scalar-relativistic r2SCAN gives a pair of neutral Be and Sb atoms in vacuum (lowest electronic state found, relative to the separate atoms) (remark: not checked against measurements) a pair potential V(r) at r = 1.5 Å of 6.018 eV, a pair potential V(r) at r = 1.6 Å of 3.447 eV, a pair potential V(r) at r = 1.8 Å of 0.465 eV, a pair potential V(r) at r = 2 Å of -0.728 eV and a pair potential V(r) at r = 2.2 Å of -1.162 eV.

scalar-relativistic r2SCAN predicts that an isolated pair of neutral O and As atoms (lowest electronic state found, relative to the separate atoms) (remark: not checked against measurements) has a pair potential V(r) at r = 0.45 Å of 732.6 eV, a pair potential V(r) at r = 0.5 Å of 535.2 eV, a pair potential V(r) at r = 0.6 Å of 304.2 eV, a pair potential V(r) at r = 0.7 Å of 182.5 eV, a pair potential V(r) at r = 0.8 Å of 109.8 eV and a pair potential V(r) at r = 0.9 Å of 62.55 eV.

scalar-relativistic r2SCAN predicts that an isolated pair of neutral Ni and Kr atoms (lowest electronic state found, relative to the separate atoms) (remark: not checked against measurements) has a pair potential V(r) at r = 1.2 Å of 40.56 eV, a pair potential V(r) at r = 1.3 Å of 25.55 eV, a pair potential V(r) at r = 1.4 Å of 15.99 eV, a pair potential V(r) at r = 1.5 Å of 9.908 eV, a pair potential V(r) at r = 1.6 Å of 6.084 eV and a pair potential V(r) at r = 1.8 Å of 2.337 eV.

scalar-relativistic Hartree-Fock gives a pair of neutral Nb and W atoms in vacuum (lowest electronic state found, relative to the separate atoms) (remark: not checked against measurements; lacks spin-orbit coupling, which matters here) a pair potential V(r) at r = 1.8 Å of 4.776 eV and a pair potential V(r) at r = 2 Å of 2.203 eV.

scalar-relativistic ωB97M-V gives a pair of neutral S and V atoms in vacuum (lowest electronic state found, relative to the separate atoms) (remark: not checked against measurements) a pair potential V(r) at r = 1.8 Å of -3.234 eV.

scalar-relativistic r2SCAN predicts that a pair of neutral Ga and Tc atoms in vacuum (lowest electronic state found, relative to the separate atoms) (remark: not checked against measurements) has a pair potential V(r) at r = 0.7 Å of 603.7 eV, a pair potential V(r) at r = 0.8 Å of 358.7 eV and a pair potential V(r) at r = 0.9 Å of 222.9 eV.

scalar-relativistic PBE0 gives a pair of neutral Cl and Tc atoms in vacuum (lowest electronic state found, relative to the separate atoms) (remark: not checked against measurements) a pair potential V(r) at r = 2 Å of -3.184 eV.

scalar-relativistic MP2 gives an isolated pair of neutral Rh and La atoms (lowest electronic state found, relative to the separate atoms) (remark: not checked against measurements) a pair potential V(r) at r = 0.6 Å of 1910.2 eV, a pair potential V(r) at r = 0.7 Å of 1100.5 eV, a pair potential V(r) at r = 0.9 Å of 418.4 eV, a pair potential V(r) at r = 1 Å of 254.8 eV, a pair potential V(r) at r = 1.1 Å of 153.7 eV and a pair potential V(r) at r = 1.2 Å of 91.60 eV.

scalar-relativistic CCSD(T) predicts that an isolated pair of neutral Ni and Zr atoms (lowest electronic state found, relative to the separate atoms) (remark: not checked against measurements; less sure, as one determinant describes the pair poorly) has a pair potential V(r) at r = 0.9 Å of 173.2 eV, a pair potential V(r) at r = 1 Å of 103.1 eV, a pair potential V(r) at r = 1.1 Å of 61.86 eV and a pair potential V(r) at r = 2 Å of -2.307 eV.

scalar-relativistic MP2 gives a pair of neutral Mg and Y atoms in vacuum (lowest electronic state found, relative to the separate atoms) (remark: not checked against measurements) a pair potential V(r) at r = 0.6 Å of 550.7 eV, a pair potential V(r) at r = 0.7 Å of 326.3 eV, a pair potential V(r) at r = 0.8 Å of 207.6 eV, a pair potential V(r) at r = 0.9 Å of 140.5 eV, a pair potential V(r) at r = 1 Å of 98.59 eV and a pair potential V(r) at r = 1.1 Å of 69.68 eV.

scalar-relativistic r2SCAN gives a pair of neutral B and Os atoms in vacuum (lowest electronic state found, relative to the separate atoms) (remark: not checked against measurements) a pair potential V(r) at r = 0.2 Å of 6055.2 eV, a pair potential V(r) at r = 0.25 Å of 3694.5 eV, a pair potential V(r) at r = 0.3 Å of 2415.0 eV, a pair potential V(r) at r = 0.35 Å of 1637.3 eV, a pair potential V(r) at r = 0.4 Å of 1136.9 eV and a pair potential V(r) at r = 0.45 Å of 808.6 eV.

scalar-relativistic Hartree-Fock predicts that a pair of neutral Mg and Al atoms in vacuum (lowest electronic state found, relative to the separate atoms) (remark: not checked against measurements) has a pair potential V(r) at r = 1.4 Å of 13.14 eV, a pair potential V(r) at r = 1.5 Å of 10.08 eV, a pair potential V(r) at r = 1.6 Å of 7.699 eV, a pair potential V(r) at r = 1.8 Å of 4.367 eV, a pair potential V(r) at r = 2 Å of 2.436 eV and a pair potential V(r) at r = 2.2 Å of 1.301 eV.

scalar-relativistic ωB97M-V gives a pair of neutral Si and Ir atoms in vacuum (lowest electronic state found, relative to the separate atoms) (remark: not checked against measurements) a pair potential V(r) at r = 0.25 Å of 10037.4 eV, a pair potential V(r) at r = 0.3 Å of 6411.6 eV, a pair potential V(r) at r = 0.35 Å of 4304.5 eV, a pair potential V(r) at r = 0.4 Å of 2995.8 eV, a pair potential V(r) at r = 0.45 Å of 2127.6 eV and a pair potential V(r) at r = 0.5 Å of 1535.3 eV.

scalar-relativistic PBE0 gives a pair of neutral Tl and Pb atoms in vacuum (lowest electronic state found, relative to the separate atoms) (remark: not checked against measurements) a pair potential V(r) at r = 1 Å of 429.1 eV and a pair potential V(r) at r = 1.1 Å of 275.9 eV.

scalar-relativistic r2SCAN predicts that a pair of neutral Si and Hf atoms in vacuum (lowest electronic state found, relative to the separate atoms) (remark: not checked against measurements; lacks spin-orbit coupling, which matters here) has a pair potential V(r) at r = 0.9 Å of 182.9 eV, a pair potential V(r) at r = 1 Å of 117.0 eV, a pair potential V(r) at r = 1.1 Å of 74.57 eV, a pair potential V(r) at r = 1.2 Å of 47.36 eV, a pair potential V(r) at r = 1.3 Å of 30.19 eV and a pair potential V(r) at r = 1.4 Å of 19.15 eV.

scalar-relativistic r2SCAN predicts that a pair of neutral Ti and Rh atoms in vacuum (lowest electronic state found, relative to the separate atoms) (remark: not checked against measurements) has a pair potential V(r) at r = 0.6 Å of 951.6 eV, a pair potential V(r) at r = 0.7 Å of 531.0 eV and a pair potential V(r) at r = 0.8 Å of 298.5 eV.

scalar-relativistic CCSD(T) gives a pair of neutral Ru and Ag atoms in vacuum (lowest electronic state found, relative to the separate atoms) (remark: not checked against measurements) a pair potential V(r) at r = 0.4 Å of 5648.8 eV, a pair potential V(r) at r = 0.45 Å of 4026.6 eV, a pair potential V(r) at r = 0.6 Å of 1699.0 eV, a pair potential V(r) at r = 0.7 Å of 983.6 eV, a pair potential V(r) at r = 0.8 Å of 567.5 eV and a pair potential V(r) at r = 0.9 Å of 337.7 eV.

scalar-relativistic PBE0 gives an isolated pair of neutral Rb and Au atoms (lowest electronic state found, relative to the separate atoms) (remark: not checked against measurements) a pair potential V(r) at r = 0.8 Å of 646.2 eV, a pair potential V(r) at r = 0.9 Å of 395.9 eV, a pair potential V(r) at r = 1 Å of 245.7 eV, a pair potential V(r) at r = 1.1 Å of 155.2 eV, a pair potential V(r) at r = 1.2 Å of 99.66 eV and a pair potential V(r) at r = 1.3 Å of 64.64 eV.

scalar-relativistic Hartree-Fock gives a pair of neutral Pd and La atoms in vacuum (lowest electronic state found, relative to the separate atoms) (remark: not checked against measurements) a pair potential V(r) at r = 1.4 Å of 40.69 eV, a pair potential V(r) at r = 1.5 Å of 25.21 eV, a pair potential V(r) at r = 1.6 Å of 15.36 eV, a pair potential V(r) at r = 1.8 Å of 5.280 eV, a pair potential V(r) at r = 2 Å of 1.368 eV and a pair potential V(r) at r = 2.2 Å of -0.135 eV.

scalar-relativistic ωB97M-V gives a pair of neutral Na and Sn atoms in vacuum (lowest electronic state found, relative to the separate atoms) (remark: not checked against measurements) a pair potential V(r) at r = 0.25 Å of 6107.5 eV, a pair potential V(r) at r = 0.3 Å of 4034.8 eV, a pair potential V(r) at r = 0.35 Å of 2815.9 eV, a pair potential V(r) at r = 0.4 Å of 2013.3 eV, a pair potential V(r) at r = 0.45 Å of 1452.6 eV and a pair potential V(r) at r = 0.5 Å of 1065.6 eV.

scalar-relativistic MP2 gives a pair of neutral Cl and Pd atoms in vacuum (lowest electronic state found, relative to the separate atoms) (remark: not checked against measurements) a pair potential V(r) at r = 0.7 Å of 494.0 eV, a pair potential V(r) at r = 0.8 Å of 293.3 eV, a pair potential V(r) at r = 0.9 Å of 174.3 eV, a pair potential V(r) at r = 1 Å of 105.8 eV, a pair potential V(r) at r = 1.1 Å of 65.20 eV and a pair potential V(r) at r = 1.2 Å of 40.44 eV.

scalar-relativistic MP2 predicts that a pair of neutral O and Ne atoms in vacuum (lowest electronic state found, relative to the separate atoms) (remark: not checked against measurements) has a pair potential V(r) at r = 0.3 Å of 863.4 eV, a pair potential V(r) at r = 0.35 Å of 601.2 eV, a pair potential V(r) at r = 0.4 Å of 424.2 eV, a pair potential V(r) at r = 0.45 Å of 303.0 eV, a pair potential V(r) at r = 0.5 Å of 219.1 eV and a pair potential V(r) at r = 0.6 Å of 118.3 eV.

scalar-relativistic ωB97M-V gives an isolated pair of neutral Ar and Mn atoms (lowest electronic state found, relative to the separate atoms) (remark: not checked against measurements) a pair potential V(r) at r = 0.5 Å of 893.3 eV, a pair potential V(r) at r = 0.6 Å of 522.7 eV, a pair potential V(r) at r = 0.7 Å of 300.5 eV, a pair potential V(r) at r = 0.8 Å of 175.4 eV, a pair potential V(r) at r = 0.9 Å of 110.3 eV and a pair potential V(r) at r = 1 Å of 74.29 eV.

scalar-relativistic PBE0 predicts that a pair of neutral Na and Ni atoms in vacuum (lowest electronic state found, relative to the separate atoms) (remark: not checked against measurements) has a pair potential V(r) at r = 0.45 Å of 821.8 eV, a pair potential V(r) at r = 0.5 Å of 598.7 eV, a pair potential V(r) at r = 0.6 Å of 339.7 eV, a pair potential V(r) at r = 0.7 Å of 205.8 eV, a pair potential V(r) at r = 0.8 Å of 127.4 eV and a pair potential V(r) at r = 0.9 Å of 77.96 eV.